[DFT (PBE)] RuCo3Si8 (R-3m, no. 166), +1.2% axial strain in the [1-100] direction: average strain perpendicular to the loading direction = -0.439 %
[DFT (PBE)] YSc2InN4 (I4/mmm, no. 139), -4.5% axial strain in the [110] direction: average strain perpendicular to the loading direction = 1.040 %
[PBE+D3(BJ)] PrBiTe2Cl2 (P4mm, no. 99), +0.5% axial strain in the [110] direction (remark: doubtful: the cells may be in different spin or electronic states, so their differences needn't come from the stated change): average strain perpendicular to the loading direction = -0.034 %
[DFT (PBE)] BiRuO3 (R3c, no. 161), +0.75% axial strain in the [0001] direction: average strain perpendicular to the loading direction = -0.162 %
[DFT (PBEsol)] 4H-Au (P63/mmc, no. 194), +0.75% axial strain in the [0001] direction: average strain perpendicular to the loading direction = -0.294 %
[DFT (PBE)] rutile MoO2, +2.4% axial strain in the [001] direction: average strain perpendicular to the loading direction = -0.841 %
[DFT (PBE)] Ti3VO8 (P-4m2, no. 115), +1.6% axial strain in the [001] direction: average strain perpendicular to the loading direction = -0.461 %
[r2SCAN meta-GGA] W3Mo5N8 (P-3m1, no. 164), -3% axial strain in the [1-100] direction: average strain perpendicular to the loading direction = 0.756 %